| Compound | Space group | Theory | Remark | Result |
|---|---|---|---|---|
| Rh deposited on InAlP2(110) | - | r2SCAN with HSE06 band edges | this method failed a lab check: a barrier's change between two contacts on one III–V crystal; this method failed a lab check: a barrier's change between two nitrides or other such compounds on Si or Ge | electron barrier 1.19 eV; hole barrier 1.04 eV |
| Ba2CaP2 | Cmcm, no. 63 | G0W0@r2SCAN | - | computed excess of the least direct gap over the band gap by G0W0, before the exciton 0.00 eV |
| rhombohedral Ca2AsI(10-14)/hexagonal Na3As(0001) interface, fit 3 | - | r2SCAN+rVV10 | - | work of separation 0.523 J/m²; shortest distance across 2.80 Å; interface dipole 1.19 eV |
| trigonal CaZn2As2(10-11)/tetragonal Ca2ZnN2(110) interface | - | r2SCAN+rVV10 | - | work of separation 0.862 J/m²; shortest distance across 2.06 Å; interface dipole 0.798 eV |
| In0.5Ga0.5As/GaAs0.1875Sb0.8125 on InP(001) | - | HSE06 + SOC | - | electron barrier from the first layer into the second 0.642 eV; hole barrier from the first layer into the second -0.664 eV; computed first layer's gap 0.652 eV; computed second layer's gap 0.630 eV |
| solid solution of tin in copper at a temperature of 650 K | - | r²SCAN | - | free energy of segregation to grain boundaries -0.601 eV; segregation energy at the deepest site -1.01 eV; volume added per dissolved atom 10.6 Å³ |
| L12-ordered CuAu3(100)/tetragonal BiOF(001) interface | - | r2SCAN+rVV10 | - | shortest distance across 2.04 Å; interface dipole 0.725 eV |
| Zn0.75Cd0.25O/Mg0.3125Cd0.25Zn0.4375O, strained to Zn0.75Cd0.25O (0001) | - | HSE06 + SOC | - | electron barrier from the first layer into the second 0.408 eV; computed first layer's gap 1.91 eV; computed second layer's gap 2.54 eV |